Simulation summary

HSE06 on r²SCAN geometries predicts that an O atom (bonded to 1 Ga and 2 Zn; 3.27 Å from the defect) at interstitial H (charge +1; as a hydroxyl; nearest metals Zn at 2.5 Å, In at 2.6 Å, Ga at 2.6 Å, Zn at 2.6 Å and Zn at 2.8 Å) in low-density non-crystalline InGaZnO4 (mass density 4.75 g/cm³) (remark: such values missed their lab check; a learned potential made the glass; includes a lasting rearrangement of the glass) has a quadrupole coupling C_Q of ¹⁷O of 5.13 MHz.